DFT results

## amorphous InGaZnO4, O atom (bonded to 1 In, 1 Ga and 2 Zn; 3.08 Å from the defect) at interstitial H (charge +1; as a hydroxyl; nearest metals Zn at 2.3 Å, Ga at 2.5 Å, Zn at 2.6 Å, Ga at 2.7 Å and Zn at 3.4 Å)
LAK on r²SCAN geometries results
remark: such values missed their lab check; a learned potential made the glass
¹⁷O QCC (C_Q): -2.72 MHz